Relaxed structures from a DFT study of interstitial Zn at the As core of the Lomer edge dislocation in GaAs (F-43m)

They can include metastable forms and reference structures, such as a clean host or a free molecule. Learned potentials proposed many of the starting structures, and made any amorphous part.

The defect in the dipole's cell (As280Ga280Zn, charge +2), relaxed in r2SCAN:
561
Lattice="19.9079 -20.1493 -2.0116 19.9108 20.1493 1.9971 0 0 16.0337" pbc="T T T"
Ga 19.97 -17.996 -0.007
As 22.058 -16.561 -0.013
As 18.105 -16.485 -0.009
Ga 24.439 -12.288 -0.012
Ga 20.452 -12.246 -0.012
Ga 16.553 -12.138 -0.011
Ga 12.634 -11.976 -0.009
As 26.513 -10.89 -0.01
As 18.538 -10.752 -0.012
As 22.461 -10.813 -0.013
As 10.617 -10.67 -0.007
As 14.641 -10.675 -0.012
Ga 8.62 -6.673 -0.002
Ga 12.601 -6.675 -0.011
Ga 16.507 -6.565 -0.012
Ga 20.373 -6.482 -0.011
Ga 24.374 -6.478 -0.012
Ga 28.449 -6.411 -0.03
Ga 32.57 -6.382 -0.009
As 10.614 -5.366 -0.005
As 6.715 -5.226 -0.002
As 14.509 -5.225 -0.008
As 18.36 -5.037 -0.009
As 22.314 -5.029 -0.009
As 26.34 -4.983 -0.009
As 34.695 -4.976 -0.011
As 30.491 -4.902 -0.019
Ga 9.393 -1.245 -0.006
Ga 11.825 -1.248 -0.002
Ga 5.557 -0.825 -0.004
Ga 15.671 -0.824 -0.006
Ga 1.562 -0.74 -0.004
Ga 19.682 -0.742 -0.008
Ga 23.705 -0.697 -0.01
Ga 37.387 -0.698 -0.018
Ga 27.737 -0.607 -0.014
Ga 33.496 -0.541 -0.005
Ga 30.763 -1.606 0.291
As 19.57 -19.395 1.994
Ga 18.309 -15.079 1.999
Ga 22.269 -15.14 1.993
As 20.342 -13.664 1.993
As 24.354 -13.741 1.992
As 16.48 -13.513 1.994
Ga 18.54 -9.361 1.993
Ga 22.462 -9.37 1.993
Ga 26.503 -9.399 1.995
Ga 30.518 -9.403 1.994
Ga 10.614 -9.329 1.997
Ga 14.635 -9.331 1.992
As 8.604 -8.014 2.002
As 12.627 -8.015 1.994
As 16.585 -7.932 1.994
As 20.477 -7.901 1.994
As 24.465 -7.933 1.995
As 28.504 -7.88 2.002
Ga 10.604 -4.036 1.999
Ga 6.835 -3.866 2.005
Ga 14.383 -3.866 1.995
Ga 18.152 -3.628 1.995
Ga 22.101 -3.602 1.996
Ga 26.135 -3.529 1.997
Ga 34.891 -3.499 1.976
As 8.784 -2.52 1.996
As 12.435 -2.521 2.006
As 5.118 -2.213 2
As 16.107 -2.213 1.999
As 20.032 -2.144 1.998
As 24.009 -2.112 1.996
As 37.043 -2.106 1.986
As 28.09 -2.009 2.008
As 32.977 -1.943 1.968
Ga 8.191 1.906 1.998
Ga 13.033 1.903 2.004
Ga 4.067 2.099 2.001
Ga 17.167 2.095 2.001
Ga 21.182 2.148 2
Ga 25.115 2.22 2.005
Ga 35.966 2.251 2.013
Ga 28.795 2.682 2.003
Ga 32.266 2.68 1.997
As 10.616 3.102 2.001
As 6.25 3.463 1.998
As 14.983 3.456 2.005
As 19.089 3.581 2.003
As 23.058 3.646 2.001
As 26.77 3.935 1.996
As 34.287 3.94 1.989
As 30.53 4.277 1.99
Ga 8.603 7.716 2
Ga 12.63 7.717 2.002
Ga 16.699 7.86 2.003
Ga 20.69 7.897 2.002
Ga 24.589 8.008 1.998
Ga 28.509 8.173 1.993
As 10.615 9.239 2.002
As 14.626 9.262 2.002
As 18.679 9.331 2.002
As 22.603 9.393 1.999
As 26.503 9.474 1.997
Ga 24.629 13.583 1.998
Ga 16.757 13.676 1.998
Ga 20.762 13.668 1.998
As 18.82 15.121 1.998
As 22.776 15.11 1.996
Zn 30.059 -3.656 2.056
Ga 19.96 -17.998 4
As 22.051 -16.564 3.996
As 18.09 -16.494 4.001
Ga 24.439 -12.288 3.997
Ga 20.452 -12.245 3.998
Ga 16.552 -12.138 3.998
Ga 12.633 -11.975 4
As 26.512 -10.891 4
As 18.537 -10.752 3.997
As 22.461 -10.813 3.997
As 10.616 -10.669 4.002
As 14.64 -10.674 3.997
Ga 8.62 -6.673 4.007
Ga 12.601 -6.674 3.998
Ga 16.507 -6.565 3.998
Ga 20.374 -6.481 3.999
Ga 24.378 -6.475 4.001
Ga 28.466 -6.412 4.039
Ga 32.566 -6.382 4.001
As 10.614 -5.366 4.004
As 6.715 -5.226 4.007
As 14.509 -5.225 4.001
As 18.361 -5.037 4
As 22.317 -5.029 3.999
As 26.35 -4.986 4
As 34.685 -4.966 3.981
Ga 9.391 -1.245 4.003
Ga 11.824 -1.248 4.007
Ga 5.552 -0.824 4.005
Ga 15.672 -0.824 4.004
Ga 1.55 -0.74 4.007
Ga 19.685 -0.742 4.004
Ga 23.715 -0.696 4.006
Ga 37.346 -0.69 3.994
Ga 27.777 -0.61 4.014
Ga 33.306 -0.584 3.977
As 7.747 0.523 4.001
As 13.479 0.519 4.01
As 3.682 0.697 4.004
As 17.55 0.693 4.006
As 21.577 0.749 4.004
As 25.6 0.833 4.009
As 35.476 0.855 4.003
As 29.285 1.33 3.995
As 31.779 1.341 3.996
Ga 10.617 4.633 4.006
Ga 6.411 4.908 4.003
Ga 14.819 4.904 4.008
Ga 18.873 5.004 4.007
Ga 22.842 5.058 4.006
Ga 26.679 5.307 4.001
Ga 34.377 5.311 3.995
Ga 30.529 5.577 3.995
As 8.585 6.21 4.005
As 12.648 6.21 4.006
As 16.786 6.404 4.008
As 20.805 6.475 4.007
As 24.664 6.633 4.002
As 28.518 6.839 3.997
As 32.537 6.842 3.993
Ga 14.634 10.755 4.005
Ga 18.675 10.778 4.006
Ga 22.598 10.786 4.004
Ga 26.504 10.819 4.001
As 16.671 12.218 4.004
As 20.661 12.246 4.003
As 24.554 12.215 4.002
As 12.624 12.271 4.007
Ga 22.984 16.52 4.001
Ga 19.04 16.553 4
As 21.111 18.007 3.998
As 30.496 -4.917 4.053
As 19.553 -19.4 6
Ga 18.303 -15.084 6.003
Ga 22.265 -15.142 6
As 20.338 -13.667 6.001
As 24.352 -13.743 6
As 16.479 -13.514 6.002
Ga 18.54 -9.361 6.001
Ga 22.462 -9.369 6.002
Ga 26.495 -9.413 6.013
Ga 10.614 -9.328 6.006
Ga 14.635 -9.33 6.001
As 8.604 -8.014 6.011
As 12.627 -8.014 6.003
As 16.585 -7.931 6.002
As 20.477 -7.901 6.003
As 24.466 -7.935 6.004
As 28.496 -7.906 6.025
Ga 10.604 -4.036 6.007
Ga 6.83 -3.865 6.013
Ga 14.387 -3.865 6.003
Ga 18.164 -3.627 6.004
Ga 22.132 -3.598 6.003
Ga 26.217 -3.526 5.998
Ga 34.825 -3.517 5.988
Ga 30.519 -3.378 5.997
As 8.781 -2.52 6.004
As 12.436 -2.522 6.014
As 5.11 -2.215 6.008
As 16.113 -2.214 6.008
As 20.049 -2.146 6.006
As 24.056 -2.117 6.004
As 36.991 -2.113 5.993
As 28.214 -2.026 6.001
As 32.834 -2.012 5.971
Ga 8.188 1.905 6.007
Ga 13.033 1.903 6.013
Ga 4.061 2.098 6.009
Ga 17.168 2.094 6.01
Ga 21.184 2.147 6.009
Ga 25.119 2.215 6.012
Ga 35.947 2.228 6.005
Ga 28.796 2.677 5.995
Ga 32.263 2.683 5.996
As 10.615 3.102 6.01
As 6.247 3.463 6.006
As 14.983 3.456 6.014
As 19.091 3.58 6.012
As 23.061 3.644 6.011
As 26.772 3.933 6.002
As 34.285 3.938 5.998
As 30.527 4.279 5.999
Ga 8.603 7.716 6.01
Ga 12.63 7.718 6.01
Ga 16.699 7.861 6.011
Ga 20.69 7.898 6.011
Ga 24.589 8.009 6.007
Ga 28.509 8.173 6.001
As 10.615 9.24 6.011
As 14.625 9.263 6.01
As 18.679 9.332 6.01
As 22.603 9.393 6.008
As 26.503 9.474 6.005
Ga 24.628 13.583 6.008
Ga 16.75 13.686 6.004
Ga 20.761 13.669 6.007
As 18.818 15.123 6.003
As 22.775 15.11 6.004
Ga 19.954 -18.001 8.003
As 22.047 -16.566 8.002
As 18.08 -16.503 8.001
Ga 24.436 -12.293 8.007
Ga 20.452 -12.245 8.002
Ga 16.551 -12.138 8.004
Ga 12.632 -11.975 8.007
As 26.51 -10.899 8.012
As 18.537 -10.753 8.005
As 22.462 -10.813 8.004
As 10.615 -10.669 8.011
As 14.639 -10.674 8.005
Ga 8.62 -6.673 8.016
Ga 12.602 -6.673 8.006
Ga 16.509 -6.563 8.006
Ga 20.379 -6.479 8.006
Ga 24.384 -6.473 8.006
Ga 28.471 -6.381 8.009
Ga 32.582 -6.379 8.005
As 10.614 -5.365 8.012
As 6.715 -5.226 8.015
As 14.511 -5.224 8.009
As 18.365 -5.037 8.008
As 22.324 -5.028 8.007
As 26.358 -4.977 8.005
As 34.69 -4.971 7.998
As 30.527 -4.852 8.013
Ga 9.39 -1.245 8.011
Ga 11.824 -1.247 8.015
Ga 5.546 -0.825 8.013
Ga 15.675 -0.825 8.011
Ga 1.536 -0.742 8.013
Ga 19.693 -0.743 8.01
Ga 23.73 -0.698 8.008
Ga 37.321 -0.695 7.997
Ga 27.819 -0.624 8.003
Ga 33.233 -0.625 7.987
As 7.743 0.522 8.009
As 13.481 0.518 8.018
As 3.674 0.695 8.011
As 17.555 0.692 8.014
As 21.587 0.747 8.011
As 25.621 0.822 8.009
As 35.433 0.827 7.995
As 29.284 1.343 8.002
As 31.772 1.344 8
Ga 10.616 4.632 8.014
Ga 6.409 4.907 8.011
Ga 14.82 4.903 8.016
Ga 18.873 5.004 8.015
Ga 22.842 5.057 8.013
Ga 26.68 5.305 8.006
Ga 34.374 5.31 8
Ga 30.527 5.578 8.003
As 8.585 6.209 8.013
As 12.648 6.209 8.014
As 16.787 6.403 8.016
As 20.805 6.475 8.015
As 24.665 6.632 8.01
As 28.517 6.84 8.006
As 32.535 6.842 8.001
Ga 10.618 10.742 8.017
Ga 14.637 10.752 8.017
Ga 18.674 10.78 8.013
Ga 22.598 10.786 8.013
Ga 26.504 10.818 8.01
As 16.67 12.221 8.009
As 20.661 12.246 8.011
As 24.554 12.215 8.011
As 12.633 12.268 8.016
Ga 22.971 16.521 8.009
Ga 19.006 16.554 8.007
As 21.089 18.004 8.006
As 19.559 -19.398 10.008
Ga 18.308 -15.08 9.997
Ga 22.265 -15.144 10.006
As 20.341 -13.665 10.003
As 24.35 -13.747 10.007
As 16.479 -13.514 10.008
Ga 18.542 -9.361 10.008
Ga 22.464 -9.37 10.008
Ga 26.503 -9.401 10.01
Ga 10.614 -9.328 10.015
Ga 14.636 -9.33 10.009
As 8.604 -8.014 10.02
As 12.627 -8.014 10.011
As 16.586 -7.931 10.01
As 20.479 -7.901 10.01
As 24.468 -7.933 10.009
As 28.511 -7.882 10.01
Ga 10.604 -4.035 10.016
Ga 6.83 -3.865 10.021
Ga 14.387 -3.864 10.011
Ga 18.166 -3.627 10.012
Ga 22.136 -3.598 10.011
Ga 26.223 -3.524 10.009
Ga 34.828 -3.52 10.004
Ga 30.53 -3.36 10.009
As 8.781 -2.52 10.012
As 12.437 -2.521 10.022
As 5.109 -2.215 10.017
As 16.115 -2.214 10.016
As 20.052 -2.146 10.014
As 24.06 -2.116 10.012
As 36.989 -2.113 10.003
As 28.222 -2.024 10.009
As 32.832 -2.017 10.007
Ga 8.187 1.904 10.014
Ga 13.034 1.902 10.02
Ga 4.058 2.096 10.015
Ga 17.169 2.094 10.017
Ga 21.187 2.146 10.014
Ga 25.125 2.21 10.009
Ga 35.931 2.214 9.995
Ga 28.794 2.679 10.006
Ga 32.262 2.682 10.003
As 10.615 3.1 10.017
As 6.244 3.461 10.013
As 14.984 3.455 10.021
As 19.092 3.579 10.019
As 23.065 3.641 10.015
As 26.771 3.934 10.01
As 34.284 3.937 10.003
As 30.527 4.278 10.007
Ga 8.604 7.713 10.019
Ga 12.631 7.715 10.02
Ga 16.701 7.859 10.02
Ga 20.689 7.898 10.018
Ga 24.59 8.008 10.014
Ga 28.509 8.172 10.01
As 10.618 9.237 10.02
As 14.628 9.259 10.019
As 18.679 9.333 10.017
As 22.603 9.393 10.016
As 26.503 9.473 10.014
Ga 24.627 13.584 10.015
Ga 16.756 13.681 10.013
Ga 20.76 13.67 10.015
As 18.816 15.123 10.012
As 22.774 15.11 10.013
Ga 19.967 -17.998 12.008
As 22.056 -16.563 12.011
As 18.106 -16.483 12.003
Ga 24.436 -12.292 12.01
Ga 20.451 -12.247 12.009
Ga 16.553 -12.139 12.011
Ga 12.634 -11.976 12.016
As 26.511 -10.896 12.009
As 18.538 -10.753 12.012
As 22.461 -10.815 12.011
As 10.616 -10.67 12.019
As 14.64 -10.675 12.013
Ga 8.62 -6.673 12.024
Ga 12.602 -6.674 12.014
Ga 16.509 -6.564 12.013
Ga 20.378 -6.48 12.014
Ga 24.38 -6.476 12.013
Ga 28.463 -6.389 12.014
Ga 32.588 -6.386 12.017
As 10.614 -5.365 12.02
As 6.715 -5.226 12.023
As 14.511 -5.225 12.017
As 18.364 -5.037 12.016
As 22.322 -5.028 12.016
As 26.353 -4.98 12.013
As 34.695 -4.972 12.012
As 30.526 -4.866 11.999
Ga 9.391 -1.245 12.019
Ga 11.824 -1.247 12.023
Ga 5.548 -0.825 12.021
Ga 15.675 -0.825 12.019
Ga 1.541 -0.742 12.021
Ga 19.691 -0.743 12.017
Ga 23.725 -0.698 12.014
Ga 37.331 -0.694 12.006
Ga 27.804 -0.617 12.005
Ga 33.251 -0.612 12.011
As 7.744 0.522 12.017
As 13.481 0.518 12.026
As 3.676 0.695 12.02
As 17.554 0.692 12.022
As 21.584 0.748 12.018
As 25.613 0.826 12.015
As 35.447 0.834 12.001
As 29.284 1.34 12.01
As 31.773 1.344 12.007
Ga 10.617 4.63 12.021
Ga 6.41 4.905 12.018
Ga 14.821 4.902 12.024
Ga 18.874 5.003 12.022
Ga 22.842 5.057 12.017
Ga 26.679 5.307 12.013
Ga 34.374 5.311 12.005
Ga 30.528 5.575 12.012
As 8.585 6.207 12.021
As 12.649 6.207 12.023
As 16.788 6.402 12.024
As 20.806 6.475 12.021
As 24.664 6.633 12.018
As 28.519 6.838 12.015
As 32.535 6.842 12.009
Ga 10.619 10.744 12.023
Ga 14.639 10.752 12.022
Ga 18.676 10.778 12.021
Ga 22.598 10.786 12.02
Ga 26.504 10.819 12.018
As 16.672 12.22 12.019
As 20.661 12.246 12.019
As 24.554 12.216 12.019
As 12.631 12.272 12.021
Ga 22.97 16.521 12.017
Ga 19.005 16.554 12.016
As 21.087 18.004 12.015
As 19.588 -19.39 14.017
Ga 18.308 -15.079 14.015
Ga 22.269 -15.141 14.016
As 20.342 -13.665 14.015
As 24.354 -13.741 14.016
As 16.48 -13.512 14.017
Ga 18.54 -9.362 14.016
Ga 22.461 -9.372 14.016
Ga 26.494 -9.411 14.012
Ga 10.614 -9.329 14.023
Ga 14.635 -9.331 14.017
As 8.605 -8.014 14.027
As 12.627 -8.015 14.019
As 16.585 -7.932 14.018
As 20.476 -7.902 14.018
As 24.464 -7.936 14.017
As 28.498 -7.9 14.007
Ga 10.605 -4.036 14.024
Ga 6.832 -3.866 14.029
Ga 14.386 -3.865 14.019
Ga 18.161 -3.628 14.02
Ga 22.124 -3.6 14.021
Ga 26.19 -3.534 14.019
Ga 34.856 -3.524 14.022
Ga 30.47 -3.407 14.013
As 8.783 -2.52 14.021
As 12.437 -2.521 14.03
As 5.113 -2.214 14.026
As 16.112 -2.213 14.025
As 20.045 -2.145 14.022
As 24.043 -2.114 14.021
As 37.01 -2.109 14.014
As 28.177 -2.023 14.01
As 32.884 -1.994 14.036
Ga 8.19 1.905 14.022
Ga 13.033 1.903 14.028
Ga 4.065 2.098 14.023
Ga 17.167 2.094 14.025
Ga 21.183 2.147 14.021
Ga 25.114 2.219 14.012
Ga 35.968 2.253 13.972
Ga 28.793 2.681 14.008
Ga 32.267 2.679 14.009
As 10.616 3.101 14.026
As 6.249 3.462 14.022
As 14.983 3.456 14.03
As 19.09 3.58 14.027
As 23.058 3.646 14.022
As 26.769 3.936 14.018
As 34.287 3.94 14.01
As 30.53 4.275 14.019
Ga 8.604 7.713 14.025
Ga 12.631 7.715 14.026
Ga 16.701 7.859 14.027
Ga 20.691 7.896 14.025
Ga 24.59 8.008 14.022
Ga 28.509 8.172 14.018
As 10.617 9.238 14.026
As 14.627 9.26 14.026
As 18.68 9.331 14.026
As 22.603 9.393 14.024
As 26.503 9.474 14.022
Ga 24.628 13.583 14.023
Ga 16.76 13.678 14.024
Ga 20.762 13.669 14.023
As 18.819 15.123 14.021
As 22.775 15.11 14.021
As 7.75 0.524 16.026
As 13.479 0.519 16.035
As 3.689 0.698 16.028
As 17.549 0.693 16.031
As 21.574 0.751 16.027
As 25.582 0.844 16.023
As 35.565 0.903 16.002
As 29.272 1.347 16.023
As 31.799 1.335 16.021
Ga 10.617 4.632 16.03
Ga 6.411 4.907 16.027
Ga 14.82 4.903 16.033
Ga 18.873 5.004 16.031
Ga 22.842 5.057 16.028
Ga 26.68 5.306 16.024
Ga 34.379 5.31 16.017
Ga 30.528 5.578 16.021
As 8.585 6.209 16.03
As 12.648 6.209 16.031
As 16.787 6.403 16.033
As 20.806 6.474 16.031
As 24.665 6.632 16.027
As 28.518 6.839 16.022
As 32.538 6.84 16.017
Ga 10.617 10.741 16.03
Ga 14.638 10.751 16.029
Ga 18.677 10.777 16.029
Ga 22.598 10.785 16.028
Ga 26.504 10.818 16.026
As 16.673 12.217 16.028
As 20.662 12.245 16.027
As 24.554 12.215 16.027
As 12.63 12.268 16.032
Ga 22.976 16.52 16.026
Ga 19.019 16.55 16.027
As 21.097 18.005 16.024
